the reaction RuH(PF2)2(PF3)2* → RuH(PF2)(PF3)2* + PF2* on Ru(0001) by harmonic transition-state theory on r²SCAN+rVV10//rev-vdW-DF2 (remark: the same calculation in rev-vdW-DF2 missed its lab check on barriers; a bond is so stretched that an adsorbate may be little more than its pieces; the saddle has no imaginary mode on a rigid slab; the path may not begin at the reactant's pose) -> log10(k_f/s⁻¹) at 200 °C 10.4, log10(k_f/s⁻¹) at 300 °C 10.8, log10(k_f/s⁻¹) at 400 °C 11.0
the reaction CHC(C)O* + O* → CC(C)O* + OH* on Mo(111) by harmonic transition-state theory on RPBE//rev-vdW-DF2 -> base-10 logarithm of the per-site forward rate constant in s⁻¹ at 200 °C and unit coverages -2.3, base-10 logarithm of the per-site forward rate constant in s⁻¹ at 300 °C and unit coverages 0.4, base-10 logarithm of the per-site forward rate constant in s⁻¹ at 400 °C and unit coverages 2.3, log10 of the reverse reaction rate per site in s⁻¹ at unit coverages and 300 °C 7.6